DFT results

Task: estimate the r²SCAN result for a Zn atom (bonded to 4 O; 3.94 Å from the defect) at an O vacancy holding one H (charge -1; as H on metal; the missing O was bonded to 2 Ga and 1 Zn; nearest metals Zn at 1.8 Å, Ga at 1.9 Å, Ga at 2.1 Å, Zn at 2.7 Å and Ga at 3.4 Å) in non-crystalline Ga-Zn oxide of metal composition Ga:Zn = 1:2 (remark: not checked against measurements; a learned potential made the glass; metals trap two of the electrons, and in HSE06 such forms are almost never as stable as charge +1; without the cell's charged background, about 0.2 eV higher per unit of positive charge; with the core hole its sign may differ).
Answer: ΔE$_{B}$(Zn 1s, initial state) with respect to the pristine-film Zn average -0.28 eV and initial-state Zn 1s core-level binding energy shift relative to the same atom in the defect-free structure -0.25 eV

Q: What does PBEsol on r2SCAN geometries give for Ti diffusion by exchange with a vacancy in molybdenum carbide (MoC) (space group P$\bar{6}$m2) (on Mo's site, paired with a vacancy of Mo) (remark: the same calculation in r2SCAN missed its lab check)?
A: The Q at fixed vacancy concentration is 2.86 eV.

Q: What does transition-state theory with Eckart tunneling on PW6B95-D3(BJ)//ωB97X-D3(BJ) give for the gas-phase protolysis Cu(hfac)(vtms) + HI → Cu(vtms)I + Hhfac (Hhfac: hexafluoroacetylacetone (enol), hfac: hexafluoroacetylacetonate, vtms: vinyltrimethylsilane, SiC5H12) (remark: the same calculation in ωB97M-V missed its lab check on rates)?
A: The log10 k at 100 °C (high-pressure limit, k in cm³ molecule⁻¹ s⁻¹) is -14.9, the log10 k at 200 °C (high-pressure limit, k in cm³ molecule⁻¹ s⁻¹) is -14.8, the log10 k at 300 °C (high-pressure limit, k in cm³ molecule⁻¹ s⁻¹) is -14.6 and the log10 k at 400 °C (high-pressure limit, k in cm³ molecule⁻¹ s⁻¹) is -14.5.

Q: What does r2SCAN on r2SCAN+rVV10 geometries give for the reaction P-O + CH3OH → P-OCH3 + H-O of one molecule with one P-O bond in borophosphosilicate glass with three B and two P to 14 Si (modelled as Si28B6P4O75) (lowest found in a search over such bonds) (remark: the same calculation in r2SCAN+rVV10 missed its lab check on reaction energies; the glass is a bond-switching model)?
A: The energy of the product minus that of the free molecule plus the empty glass is -0.44 eV.